WO3 in No. 113, vanadium on the tungsten site, 1 out of 8 by PET-MAD-S 1.6 (machine-learned potential) → substitution energy 1.61 eV
NbWTe4 in No. 187, scandium on the niobium site, 1 out of 4 by PET-MAD-S 1.6 (machine-learned potential) (remark: doubtful: it includes the strain energy of another functional's geometry) → substitution energy -1.12 eV
β-AuSe in C2/m, Cl substituting for Se, 1 in 18 by PBE+D3 (remark: doubtful: it includes the strain energy of another functional's geometry) → substitution energy 0.25 eV
PbSrHfTiO6 in No. 25, nickel on the hafnium site, 1 out of 4 by r2SCAN → substitution energy 9.30 eV
AgIn3 in No. 194, cobalt on the silver site, 1 out of 6 by PBEsol → substitution energy 0.94 eV
L21 LaCu2In, palladium on the copper site, 1 out of 16 by PBEsol → substitution energy -0.73 eV
In3GaAs3Bi in No. 38, selenium on the arsenic site (next to 2 Ga and 2 In), 1 out of 12 by r2SCAN → substitution energy -0.13 eV
ordered Mg0.5Hg0.5Se in No. 160, phosphorus on the selenium site (next to 1 Hg and 3 Mg), 1 out of 14 by PET-OMat-S (machine-learned potential) → substitution energy 1.95 eV